Simulation summary

Within DFT (r2SCAN), Ti4Rh2In5 [P2/m] is found to have an elastic constant (C11) of 187 GPa, an elastic constant (C12) of 61.6 GPa, an elastic constant (C13) of 71.0 GPa, an elastic constant (C22) of 168 GPa, an elastic constant (C23) of 79.2 GPa and an elastic constant (C33) of 194 GPa. AgRhF6 [P-1] was studied in DFT (r2SCAN), where its elastic constant (C45) equals -0.5 GPa, its elastic constant (C46) equals -6.0 GPa and its elastic constant (C56) equals -11.6 GPa.